First-principles data

* C2/m TaAs2(20-1) on P63/mmc CuAlO2(10-10): r2SCAN+rVV10 with HSE06 band edges (remark: this method failed a lab check: a barrier's change between two metals on one substrate) ΦBn 1.38 eV, ΦBp 2.13 eV
* 6H-SiC(000-1)/YGe interface: r2SCAN with HSE06 band edges (remark: this method failed its lab check) ΦBn 2.11 eV, ΦBp 0.80 eV
* Im-3m W(110)/F-43m ScPtSb(110) interface: r2SCAN+rVV10 with HSE06 band edges (remark: this method failed a lab check: a barrier's change between two metals on one substrate) ΦBn 0.62 eV, ΦBp 0.16 eV
* Rh2Sb on β-Ga2O3(001): r2SCAN with HSE06 band edges (remark: this method failed its lab check) ΦBn 1.33 eV, ΦBp 2.86 eV
* Ge(111)/ScRh3 interface: r2SCAN with HSE06 band edges (remark: this method failed its lab check) ΦBn 0.59 eV, ΦBp 0.06 eV
* 4H-SiC channel with an a-Al0.7Sr0.3O1.35 dielectric: r2SCAN with hybrid band edges (remark: a learned potential made the glass; this method failed a lab check: barrier for electrons) conduction-band offset (insulator minus the semiconductor) 0.855 eV
* P63/mmc Ti2AlC(0001) on I-42m Cu2ZnSiTe4(103): r2SCAN+rVV10 with HSE06 band edges (remark: this method failed a lab check: a barrier's change between two metals on one substrate) ΦBn 0.27 eV, ΦBp 0.60 eV
* R-3m PtCoO2(0001)/Fd-3m CoAl2O4(111) interface: r2SCAN+rVV10 with HSE06 band edges (remark: this method failed a lab check: a barrier's change between two metals on one substrate) ΦBn 3.54 eV, ΦBp 1.55 eV
* Al2O3(0001) (corundum structure) with a Cu3Au(111) overlayer: r2SCAN+rVV10 with HSE06 band edges ΦBn 4.91 eV
* I4/mmm MoSi2(001) on P4/mmm K2PtCl4(111): r2SCAN+rVV10 with HSE06 band edges (remark: this method failed a lab check: a barrier's change between two metals on one substrate) ΦBn 0.72 eV, ΦBp 2.35 eV
* Im-3m Mo(100)/C2/m Al2O3(100) interface: r2SCAN+rVV10 with HSE06 band edges (remark: this method failed a lab check: a barrier's change between two metals on one substrate) ΦBn 1.72 eV, ΦBp 4.91 eV
* Fd-3m LaPt2(110)/Cc Ga2Se3(010) interface: r2SCAN+rVV10 with HSE06 band edges (remark: this method failed a lab check: a barrier's change between two metals on one substrate) ΦBn 0.59 eV, ΦBp 1.46 eV